First-principles data

* MoZnBaF7 (space group P2_1/c): r²SCAN shear modulus μ 21 GPa, Young's modulus 57 GPa
* La2SeS2 (space group P-3m1): r²SCAN D_calc 4.95 g/cm^3, E_compound − E_competing phases 18 meV per atom, cohesive energy of the solid 5.71 eV per atom
* HfMoO4 (space group Cmmm), (100) surface: r²SCAN E_vac − E_F 5.2 eV
* Ag2SnTeS2 (space group Cmc21): HSE06+D3 highest Γ-point phonon frequency without LO–TO splitting (HSE06) 380 cm^-1, fraction of the total IR intensity in the strongest line (HSE06) 26 %, band strength A of the most intense infrared absorption with the HSE06 hybrid functional 288 km/mol per formula unit, HSE06 total integrated infrared absorption intensity per unit volume 7.01 km/mol per Å³, position of the strongest IR peak (HSE06) 380 cm^-1